Computed values

According to DFT-LDA, the zirconium titanate (100) surface (space group Pmma, no. 51) (7.8 Å thick) has a CBM depth below vacuum of 4.6 eV.
According to DFT-LDA, the ilmenite-type magnesium metastannate (0001) surface (space group R-3, no. 148) (18.8 Å thick) has a CBM depth below vacuum of 3.2 eV.
At the DFT (PBEsol) level, InSn (space group Pm-3m) (remark: doubtful) shows a near-Fermi-level density of states (DOS, window half-width ≈ 0.4 eV) of 0.544 states/eV per atom and a mixing energy relative to In and Sn in the Im-3m structure of 11.03 meV per atom.
According to RPBE, N incorporated on the O sublattice in lithium bismuthate (space group R-3c, no. 167) (8.33% N substitution) has a calculated largest energy gap near the Fermi level of 0.281 eV and a calculated occupied-unoccupied gap of 0.281 eV. Measurements on undoped LiBiO3 (Pccn) find an optical gap of 1.7 eV (diffuse reflectance).
At the PBE+D3(BJ) level, a neutral S vacancy (next to 3 Nb) in TaNbS4 (space group P63/mmc) (36-atom cell) shows a mean outward displacement of first-shell atoms from the defect site of 0.303 Å and a maximum host-atom displacement of 0.337 Å.
According to r2SCAN meta-GGA, Lu2SO2 (space group Ima2) has a static relative permittivity of 15.
According to SevenNet-0 (machine-learned potential), the (10-10) surface of HfNi2Sb (space group P63/mmc) (11.0 Å film) has a specific surface energy of 1.6 J/m2.
According to SevenNet-l3i5 (machine-learned potential), the (110) surface of PbSnTe2 (space group P4/mmm) (9.5 Å film) has a specific surface energy of 0.2 J/m2.
According to DFT (PBEsol), N incorporated on the O sublattice (4-fold site) in A-lanthanum sesquioxide (on 1 of 18 sublattice sites) has a total spin moment per cell of 1 Bohr magnetons and a largest local spin magnetic moment μ_spin of 0.437 Bohr magnetons.
At the PBE0@PBE level, the antifluorite dipotassium hexachloroplatinate (110) surface (6.9 Å thick) shows a CBM depth below vacuum of 4.2 eV.
According to AM05, TiCuAl2 (space group P4/mmm) has a near-Fermi-level density of states (DOS, window half-width ≈ 0.2 eV) of 0.550 states/eV per atom and an average electron speed at the Fermi level of 3.751 10⁵ m/s.
At the MACE-MPA-0 (machine-learned potential) level, In2AlScO6 (space group R3, no. 146) shows a V/N of 12 Å^3/atom.
At the r2SCAN meta-GGA level, a neutral Fe-on-Ni antisite in NiCo2Fe3 (space group P4/mmm, no. 123) (24-atom cell, chemical potentials of the pure elements) (remark: doubtful: it includes the strain energy of another functional's geometry) shows a defect formation energy of -0.3 eV.
According to PBE+U, the Cu3InO2 (0001) surface (space group R-3m, no. 166) (9.7 Å thick) has an E_vac − E_VBM of 4.5 eV.
At the DFT (PBEsol) level, Ni incorporated on the Co sublattice in lanthanum cobaltate (space group R-3c, no. 167) (on 1 of 8 sublattice sites) shows a lattice parameter a of 5.407 Å, a c-axis lattice parameter of 12.91 Å, a ⟨d_NN⟩ (dopant site, 6-fold coordination) of 1.945 Å and a volume change per atom of 0.898 %.
According to optB88-vdW, the yttrium sesquioxide (001) surface (space group P-421c, no. 114) (11.7 Å thick) (remark: doubtful: it includes the strain energy of another functional's geometry) has a specific surface energy of 1.5 J/m2. When Y2O3 (cubic, Ia-3) is measured, the mean surface energy is 1.66 J/m² (surface enthalpy).
At the DFT (PBE) level, P incorporated on the C sublattice in Na5C3N6 (space group Im-3m, no. 229) (on 1 of 6 sublattice sites) shows a substitution energy of 1.1 eV.
According to DFT (PBEsol), a sheet of Ga3In3Se2STe3 has an average in-plane Young's modulus Y_2D of 50.76 N/m.
At the r2SCAN meta-GGA level, a sheet of ZrHfSe2Te2 (remark: doubtful: so small a gap may close between the k-points) shows a calculated energy gap of 0.1 eV.
According to DFT (PBE), In3As2P (space group Cm, no. 8) has a lattice parameter a of 7.486 Å, a lattice constant b of 12.97 Å, a c-axis lattice parameter of 4.317 Å, a volumetric mass density of 5.093 g/cm^3, an avg. NN distance r_NN of 2.617 Å and a P–neighbour distance averaged over the 4 closest atoms of 2.596 Å.
At the EAM (force field) level, Cu2PdPt (space group C2/m, no. 12) shows a lowest optical phonon frequency at Γ (imaginary shown as negative) of 88.79 1/cm.
According to optB88-vdW, Sn incorporated on the As sublattice (site 2 of 5) in Al2Ga3As5 (space group R3m, no. 160) (20% Sn substitution) has a calculated occupied-unoccupied gap of 0.000 eV.
According to DFT (PBEsol), the θ-aluminum(III) oxide (100) surface (5.7 Å thick) has a CBM depth below vacuum of 2.8 eV. In experiments on Al2O3 (phase not stated), the electron affinity is 1.92 eV.
According to HSE06@PBE, Zn2MgCdO4 (space group Pm, no. 6) has a calculated energy gap of 2.4 eV.